DFT results

crystal	symmetry	system	functional	remark	result
trigonal HfZrTiN3 (hafnium zirconium titanium nitride)	P3m1	substitutional vanadium on the Zr site, 1 in 4	PBE	-	electronic density of states near the Fermi level (within about 0.4 eV) 0.358 states/eV per atom; near-EF spin polarization 4.33 %; net μ_spin per cell 1.201 μB; max. atomic spin moment ms 1.409 μB
Ta3AlC2	P63/mmc	W substituting for Ta (6-fold site), 16.7% W	r2SCAN	-	electronic density of states near the Fermi level (within about 0.4 eV) 0.295 states/eV per atom
Cu2SeBr	R3m	-	r2SCAN+rVV10	-	electronic density of states near the Fermi level (within about 0.4 eV) 0.535 states/eV per atom
orthorhombic WZr2MoSe8 (tungsten zirconium molybdenum selenide)	Pmm2	-	GFN1-xTB (tight binding)	doubtful: it relaxed to a cell whose proportions differ from the given one's by over 8%	electronic density of states near the Fermi level (within about 0.4 eV) 0.607 states/eV per atom; Γ-point frequency of the computational cell's topmost phonon branch 258.4 cm^-1; alloy formation enthalpy from the Pmm2 parent compounds WMo3Se8 and WZr3Se8 17.05 meV atom⁻¹